Computed values

According to HSE06, Cu on Ge's site in rutile GeO2 [P42/mnm] (charge -2, spin 1/2, about C2h symmetry, nucleus: Cu with 6 O at 1.95 to 2.05 Å, part of the defect and with the most spin) (remark: transition-metal guests' couplings missed their lab check; much of the isotropic part may be the PAW potential's error; the orbital term is left out, and may be large) has a copper-63 hyperfine interaction along the principal axis of weakest coupling of -272 MHz, an intermediate-magnitude principal value of the ⁶³Cu hyperfine tensor of 311 MHz, a ⁶³Cu principal hyperfine coupling constant (largest in magnitude) of -768 MHz and an A<sub>iso</sub>^core(⁶³Cu) of -248 MHz.